compound  case  theory  remark  E_TS − E(separately adsorbed products) [eV]  transition-state energy relative to the gas-phase reactant [eV]
dissociation of adsorbed Si2H6 into 2 adsorbed SiH3 on Ru(10-15) at a Si precoverage of 5.9 nm⁻²  1.35 nm² cell  optB88-vdW//rev-vdW-DF2  the same calculation in rev-vdW-DF2 missed its lab check on clean surfaces' barriers  1.62  -2.86